Simulation summary

PtSnSe (P2_13, no. 198) by r2SCAN+rVV10 → r2SCAN Boltzmann-transport lattice thermal conductivity κ_l along the best-conducting direction at 300 K 11.99 W/m·K
Li2FeSiO4 (Pmn21) by HSE06 → calculated min. direct gap 3.66 eV
Sr3Fe2MoO9 (P2_1/c, no. 14) by r2SCAN+U → atomic volume 12.3 A^3/atom
Sr3Si2As4 (C2/c) by Boltzmann equation in r2SCAN → coherence fraction κ_C/(κ_P + κ_C) at 300 K from r2SCAN BTE calculations 6.00 %, max-to-min anisotropy ratio of the phonon thermal conductivity at 300 K from r²SCAN BTE calculations 1.44, lattice thermal conductivity along the least conductive direction at 300 K (BTE, r2SCAN) 2.66 W/m·K, average frequency-normalised phonon linewidth at 300 K (Boltzmann transport, r2SCAN) 1.00 %, average κ_L (r2SCAN, 300 K) 3.2 W/m·K
ThScSn (P63/mmc) by the Boltzmann equation for a metal (on r2SCAN's electron-phonon coupling, with PBEsol's spin-orbit correction) → r2SCAN electron mean free path at 300 K, including any spin-orbit correction 3.1 nm, intrinsic (phonon-limited) resistivity ρ at 300 K 47.94 micro-ohm cm, electrical resistivity of a square nanowire 8 nm wide at 300 K (r2SCAN, with any SOC correction) 37.9 micro-ohm cm, electron transport relaxation time τ_tr at 300 K (Drude model, r2SCAN, incl. any SOC correction) 7.9 fs, r2SCAN electrical resistivity anisotropy ratio (max/min, including any SOC correction) 2.35, r2SCAN electron-phonon resistivity at 300 K in the lowest-resistivity direction, including any SOC correction 29.57 micro-ohm cm
(211) Os2NbGa surface (Fm-3m, no. 225) by r2SCAN → γ_surf 2.93 J/m2
chalcopyrite cadmium germanium phosphide (I-42d, no. 122) by the study of doping limits (r2SCAN, against HSE06's band edges) → E_pin(p-type) − E_VBM -0.07 eV, depth of the n-type pinning level below the bottom of the conduction band 0.01 eV
Pd3Se2 (R32, no. 155) by r2SCAN → r2SCAN λ⟨ω²⟩ with spin-orbit correction where applied 75 meV², logarithmic moment ω_log of the Eliashberg spectral function at the r2SCAN level, after any spin-orbit correction 14.4 meV
Rb2CdO2 (Pbcn, no. 60) by r2SCAN → lattice thermal conductivity along the a axis at 300 K from the Boltzmann transport equation with r2SCAN 0.93 W/m·K, lattice thermal conductivity along the b axis at 300 K (BTE, r2SCAN) 1.11 W/m·K, lattice thermal conductivity along the c axis at 300 K (BTE, r2SCAN) 1.59 W/m·K, phonon MFP at 50% of cumulative κ_L at 300 K from the Boltzmann transport equation with r2SCAN 8.2 nm, average lattice thermal conductivity κ_L at 300 K without isotope scattering (Boltzmann transport equation, r2SCAN) 1.22 W/m·K, proportion of heat-carrying phonon scattering due to four-phonon interactions in an r2SCAN BTE calculation at 300 K 10.0 %
CaCo2F6 (P-31m) by Boltzmann equation in r2SCAN+U → coherence fraction κ_C/κ_L at 300 K (r2SCAN+U, BTE) 7.16 %, mean phonon Γ/ω (r2SCAN+U, 300 K) 2.4 %
Ni4SnSb12 (Im-3, no. 204) by r2SCAN → calculated bandgap energy 0.00 eV
Dy6In2C (Fm-3m, no. 225) by r2SCAN → formation enthalpy -0.54 eV/atom
chalcopyrite BeSnP2 by QSGW with the vertex → fundamental gap from vertex-corrected quasiparticle self-consistent GW 1.88 eV, minimum direct band gap from QSGW with vertex corrections 1.98 eV
MnFe2Ge3 (Cmmm, no. 65) by r2SCAN, with independent particles → extinction coefficient k of the film at 365 nm 2.42, Re(ñ) of the film at 365 nm 2.84
Hf3Zr2Si4 (P4_12_12, no. 92) by r2SCAN → shear modulus of elasticity 96 GPa, E-modulus 237 GPa
Tl2Cu2ZrTe4 (C222, no. 21) by HSE06 → calculated min. direct gap 1.74 eV, ρ 6.86 g cm⁻³, energy above the convex hull of competing phases 18 meV/atom
PaRhAl5 (P4/mmm, no. 123) by r2SCAN, from the optical spectrum → Drude plasma frequency 4.02 eV
ilmenite-type magnesium metastannate (R-3, no. 148), wavelength: 213, thickness: 1200, diameter: 40, bias: 3, gap: HSE06, bands: semilocal, electron mobility: 85 by HSE06, with r2SCAN's spin-orbit correction (remark: with an input set by hand) → calculated band gap energy E_g of the photodiode material 4.51 eV
Zr4BN3 (Pm-3m) by r2SCAN → atomic volume 12.6 A^3/atom
SrPtIn2 (Cmcm) by G0W0@r2SCAN → excited-electron lifetime at 2 eV from one-shot GW 11.0 fs, inelastic mean free path (IMFP) of 2 eV electrons from G₀W₀ 5.1 nm, inelastic mean free path (IMFP) of 5 eV electrons from G₀W₀ 1.1 nm, τ_h at 2 eV (G₀W₀) 6.5 fs, inelastic mean free path (IMFP) of 2 eV holes from G₀W₀ 2.7 nm
double perovskite Sr2AlSbO6 by HSE06 → calculated bandgap energy 4.13 eV
(131) Zr4GaN2 surface (Cmcm, no. 63) by r2SCAN → γ_surf 1.93 J/m2
Na2AuP (Cmcm, no. 63) by HSE06 → calculated bandgap energy 0.76 eV
(150) CaBi2 surface (Cmcm, no. 63) by r2SCAN → γ_surf 0.48 J/m2